Calculated properties

Within LDA, the (0001) surface of Ca4Pt2Pd in R-3m (7.9 Å film) (remark: doubtful: it includes the strain energy of another functional's geometry) is found to have a surface energy of 0.7 J/m2. Within SG4, the (100) surface of Y2Cu2Ga in Cmmm (8.1 Å film) (remark: doubtful: it includes the strain energy of another functional's geometry) is found to have a surface energy of 1.5 J/m2. A (010)-oriented surface of orthorhombic Rh2Ta in Cmmm (17.9 Å film) was studied in rev-vdW-DF2 (remark: doubtful: it includes the strain energy of another functional's geometry), where its surface energy equals 2.9 J/m2. A (110)-oriented surface of CsCl-type iron monosilicide (5.8 Å film) was studied in rMS-RPBEl (remark: doubtful: it includes the strain energy of another functional's geometry), where its surface energy equals 2.1 J/m2. Within r2SCAN, a (100)-oriented surface of monoclinic MoTa3 in C2/m (9.2 Å film) is found to have a surface energy of 2.7 J/m2. The (311) surface of L12 TiPd3 in Pm-3m (4.7 Å film) was studied in PBEsol, where its surface energy equals 2.1 J/m2. The (10-10) surface of Y4Zn3Al in R-3m (5.8 Å film) was studied in PET-MAD-S 1.6 (machine-learned potential), where its surface energy equals 1.3 J/m2. Within r2SCAN+SOC, a (001)-oriented surface of monoclinic AlAuS2 in C2/c (8.8 Å film) is found to have a surface energy of 0.4 J/m2. A (100)-oriented surface of tetragonal Co3Fe5 in I4/mmm (5.9 Å film) was studied in HSE06 (remark: doubtful: it includes the strain energy of another functional's geometry), where its surface energy equals 2.4 J/m2. Within r2SCAN+rVV10, a (100)-oriented surface of orthorhombic trititanium aluminide in Pmmn (9.2 Å film) (remark: doubtful: it includes the strain energy of another functional's geometry) is found to have a surface energy of 2.3 J/m2. Within r2SCAN, a (110)-oriented surface of orthorhombic HgCu2SiSe2Te2 in Fmm2 (5.9 Å film) is found to have a surface energy of 0.3 J/m2. Within LDA, the (010) surface of alpha-RuP4 in P21/c (7.0 Å film) (remark: doubtful: it includes the strain energy of another functional's geometry) is found to have a surface energy of 2.2 J/m2.